Simulation summary

Compound; Symmetry; Functional; Result
monoclinic ordered Mg0.5Cd0.25Hg0.25Te; Pm, no. 6; DFT-LDA; electron effective mass m* 0.09 m_e
rhombohedral PbLi4Sb2; R-3m, no. 166; HSE06 hybrid DFT; average volume per atom 22.4 Å^3/atom